Crystal  Symmetry  Case  Method  Result
magnesium titanium nickel germanide (Mg3TiNi8Ge4)  Pm-3m, cubic  -  r²SCAN, Reuss's bound at 300 K  Reuss bulk modulus KR at room temperature (r2SCAN) 135.5 GPa
TlPb3Cu2GaSiO8  P-1, triclinic  -  r²SCAN+U  shear modulus 14 GPa; modulus of elasticity 34 GPa
intermetallic AgGa3  Pmm2, orthorhombic  spin-orbit: if heavy  isotropic Eliashberg theory in r²SCAN  isotropic Eliashberg Tc (r2SCAN, SOC-corrected where applicable) 4.3 K
RbAgCu2Cl4  I222  -  HSEsol  formation enthalpy -1.0 eV atom⁻¹